r2SCAN + T-matrix and Boltzmann transport run on zinc-blende aluminium arsenide in F-43m, Cuᵢ center, net charge +1 per defect, number density 1 x 10^20/cm^3, scattering by free charge carriers excluded (remark: this method missed its lab check on dopants that give free carriers; the defect's scattering is probably a little low) finished: mean defect scattering rate of 0.5 THz phonons = 0.018 ns⁻¹, mean defect scattering rate of 1 THz phonons = 0.67 ns⁻¹, mean defect scattering rate of 1.5 THz phonons = 41 ns⁻¹, mean defect scattering rate of 2 THz phonons = 69 ns⁻¹, mean defect scattering rate of 3 THz phonons = 69 ns⁻¹, mean defect scattering rate of 4 THz phonons = 110 ns⁻¹
transition-state theory on r2SCAN+rVV10 run on dried a-SiO₂ with strained, exposed Si sites and 1.4 free OH/nm², reaction HfCl4 → HfCl3* + Cl* at a full inhibitor layer of aniline (bound by aniline → C6H6N* + H*; 1.4 per nm²), less one molecule per cell,, surface cell area 1.45 nm², p = 10 Pa (remark: not checked against measurements; one patch of a glass that a learned potential made; the slab has a lower form; with estimated vibrations) finished: Ea(from adsorbed state, 250 °C) in the Arrhenius rate law = 0.61 eV, log10 of the first-order pre-exponential factor for reaction of the adsorbed species in s⁻¹ at 250 °C = 13.1, lg(k/s⁻¹) for the reaction starting from the adsorbed state, 250 °C = 7.2, log10 kr (reverse reaction, kr in s⁻¹) at 250 °C = -11.0, base-10 logarithm of the reactive sticking coefficient, 250 °C = 0.0
ωB97X-D3(BJ) run on gas-phase oxidative addition Ir(MeCp) + Si2H6 → Ir(MeCp)(SiH3)2 finished: S(products) − S(reactants) at 298 K and 1 bar = -177.9 J/(mol K), zero-point energy correction to the reaction enthalpy = 9.1 kJ mol⁻¹
LAK ΔSCF on r2SCAN geometries run on amorphous In-Ga-Zn-O (In:Ga:Zn = 2:1:1), In atom (with a share of the trapped electrons; neighbours O at 2.18, 2.26, 2.35 and 2.46 Å; nearest metal Zn at 2.60 Å; 4.01 Å from the defect) at interstitial H (charge -1; as a hydroxyl; nearest metals In at 2.5 Å, Zn at 2.5 Å, In at 2.6 Å, In at 2.6 Å and Zn at 2.7 Å) (remark: not checked against measurements; a learned potential made the glass; metals trap two of the electrons, and in HSE06 such forms are almost never as stable as charge +1; without the cell's charged background, about 0.2 eV higher per unit of positive charge) finished: In 3d core-level binding energy shift relative to the In average in the defect-free film = -0.23 eV
ωB97M-V//ωB97X-D3(BJ) run on gas-phase dissociation InMe(OMe)⁺ → In(OMe) + CH3⁺ (remark: not checked against measurements) finished: dissociation energy D_0 = 3.82 eV
B3LYP-D4/C-PCM with no outer waters run on [CeCl(OH)(H₂O)₆]⁺ dissolved in water, dodecahedral, doublet finished: r(Ce–Cl) = 2.988 angstrom, Ce–OOH distance = 2.228 angstrom, shortest Ce–OH2 bond length = 2.597 angstrom, maximum Ce–O(water) bond length = 2.717 angstrom
LAK on r2SCAN geometries run on amorphous InGaZnO₄ with a low mass density of 5.53 g cm⁻³, O atom (bonded to 1 In and 2 Ga; to 2 Ga and 1 Zn without the defect; 3.45 Å from the defect) at interstitial H (charge -1; as a hydroxyl; nearest metals Ga at 2.2 Å, Zn at 2.4 Å, In at 2.7 Å, Ga at 2.8 Å and Zn at 2.9 Å) (remark: such values missed their lab check; a learned potential made the glass; metals trap two of the electrons, and in HSE06 such forms are almost never as stable as charge +1; includes a lasting rearrangement of the glass; the sign means little, as η is near 1) finished: ¹⁷O QCC (C_Q) = -4.95 MHz
r2SCAN with a full core hole run on amorphous InZnO_x (In/Zn = 1/3), O atom (neighbours Zn at 1.97 Å (which has 4 O), Zn at 1.99 Å (4 O), Zn at 2.01 Å (5 O), Zn at 2.02 Å (4 O)), sample 3, generated by quenching, no defect introduced, smeared by 1 eV, energy axis anchored to the peak position measured for ZnO (remark: such values missed their lab check; a learned potential made the glass) finished: X-ray absorption onset E_onset at the O K edge (0.25 Mb criterion) = 531.55 eV, O K-edge XAS centroid (528–548 eV) = 538.77 eV, O K-edge XAS peak position (1st of 4 peaks) = 533.1 eV, E_peak (O K-edge XAS, 2nd of 4 peaks) = 537.4 eV, E_peak (O K-edge absorption, peak 3 of 4) = 543.1 eV, E_peak (O K-edge XAS, peak 4 of 4) = 547.1 eV